DFT results

Calculations on cupromolybdite (Cu3Mo2O9) with r²SCAN yield an electron mass (along c) of 12 m_e and an electron mass (along a) of 32 m_e. With r2SCAN+U, we obtain for monoclinic Ca2CrZrO6 (space group P2_1/c) an electron mass (at 16° from the normal to the bc plane) of 8.1 m_e, an electron mass (along b) of 18 m_e and an electron mass (at 16° from c) of 18 m_e. With r2SCAN+rVV10, we obtain for orthorhombic AlPS4 (space group P222) an electron mass (along a) of 1.2 m_e, an electron mass (along b) of 3.4 m_e and an electron mass (along c) of 5.2 m_e. With r2SCAN+U, we obtain for monoclinic CoTi(SO4)3 (space group Cc) an electron mass (at 6° from the normal to the ab plane) of 4.9 m_e, an electron mass (along b) of 5.7 m_e and an electron mass (at 6° from a) of 6.0 m_e. With r²SCAN, we obtain for tetragonal Na2PdH4 (space group I4/mmm) an electron mass (in the ab plane) of 0.39 m_e and an electron mass (along c) of 0.64 m_e. Calculations on triclinic C20H12Cd3N14S6 (space group P-1) with r2SCAN+rVV10 yield an electron mass (at 20° from [1−10]) of 17 m_e and an electron mass (at 8° from [101]) of 29 m_e. With r2SCAN+rVV10, we obtain for Rb3Nd2BiSe6 (space group C2/m) an electron mass (at 4° from the normal to the ab plane) of 0.66 m_e, an electron mass (along b) of 0.87 m_e and an electron mass (at 4° from a) of 0.90 m_e. With r2SCAN+U+rVV10, we obtain for triclinic FeSeCl7 (space group P1) an electron mass (at 17° from [110]) of 8.9 m_e, an electron mass (at 27° from the normal to the bc plane) of 12 m_e and an electron mass (at 10° from [1−11]) of 17 m_e. With r2SCAN+rVV10, we obtain for orthorhombic Ga5As3Se3 (space group Pmm2) an electron mass (along a) of 0.11 m_e, an electron mass (along b) of 0.13 m_e and an electron mass (along c) of 0.14 m_e. Calculations on C20H17F5N2O2 (space group P1) with r2SCAN+rVV10 yield an electron mass (at 2° from [110]) of 0.95 m_e, an electron mass (at 6° from [1−10]) of 1.1 m_e and an electron mass (normal to the ab plane) of 5.9 m_e. Calculations on monoclinic BaCuBS3 (space group C2/m) with r²SCAN yield an electron mass (along b) of 0.25 m_e, an electron mass (at 11° from the normal to the ab plane) of 2.2 m_e and an electron mass (at 11° from a) of 2.7 m_e. With r2SCAN+U, we obtain for CoMnGaO4 (space group P4122) an electron mass (in the ab plane) of 1.3 m_e.